Computed values

- BaSrAlTaO6 (space group F-43m), (110) surface: r2SCAN meta-GGA surface energy 1.39 J/m2
- TiNiGe (space group P3m1), (01-13) surface plane, non-spin-polarized: r2SCAN meta-GGA surface energy 2.22 J/m2
- W3MnCo4B4 (space group Pm), (110) surface plane: r2SCAN meta-GGA surface energy 3.48 J/m2
- LiTaNb2N4 (space group Pbcn), (221) surface plane: r2SCAN meta-GGA surface energy 2.41 J/m2
- VS (space group P63/mmc), (10-12) surface plane: r2SCAN meta-GGA surface energy 1.22 J/m2
- Cs2SrCdI6 (space group R3), (01-12) surface plane: r2SCAN+rVV10 surface energy 0.13 J/m2
- Cs4Sb2IBrCl10 (space group P4mm), (101) surface, another cut: r2SCAN meta-GGA surface energy 0.13 J/m2
- BeCrN2 (space group R3m), (10-14) surface plane, non-spin-polarized: r2SCAN meta-GGA (remark: may be polar) surface energy 2.54 J/m2
- VO (space group Pmmn), (120) surface: r2SCAN meta-GGA surface energy 2.04 J/m2
- ThZr2Fe9 (space group R-3m), (0001) surface: r2SCAN meta-GGA surface energy 2.05 J/m2
- Rb2Sr2Au3Bi (space group R-3m), (01-18) surface plane: r2SCAN+rVV10 surface energy 0.47 J/m2
- CoFeTe2 (space group Pc), (100) surface plane: r2SCAN meta-GGA surface energy 0.04 J/m2
- L10 FeNi (space group P4/mmm), (201) surface: r2SCAN meta-GGA surface energy 2.56 J/m2
- LaNdMn2As2Te2 (space group P21/m), (001) surface plane: r2SCAN+rVV10 surface energy 0.46 J/m2
- K3TiMnFeAs4 (space group Aem2), (111) surface plane: r2SCAN+rVV10 surface energy 0.49 J/m2
- Ti2VGa (space group Cmcm), (001) surface plane: r2SCAN meta-GGA surface energy 2.03 J/m2
- MgSc2Se4 spinel, (311) surface plane: r2SCAN meta-GGA surface energy 0.67 J/m2
- NaAlO2 (space group I-42d), (100) surface plane: r2SCAN+rVV10 surface energy 1.76 J/m2
- LaMgCu4 (space group F-43m), (111) surface plane: r2SCAN meta-GGA surface energy 1.17 J/m2
- RbTiF4 (space group P4/nmm), (100) surface plane: r2SCAN meta-GGA surface energy 0.53 J/m2
- TaW4C5 (space group Amm2), (021) surface plane: r2SCAN meta-GGA surface energy 3.71 J/m2
- Fe6CoRh5 (space group Immm), (010) surface plane: r2SCAN meta-GGA surface energy 2.10 J/m2
- Ti4MnInGaAl (space group Pmmm), (210) surface plane: r2SCAN meta-GGA surface energy 1.76 J/m2
- Hf4VC3P2 (space group P-3m1), (10-11) surface plane: r2SCAN meta-GGA surface energy 2.20 J/m2